Calculated properties

1. ReSeTe, sheet, on the lattice of WSeTe: r²SCAN (remark: doubtful) WF 3.77 eV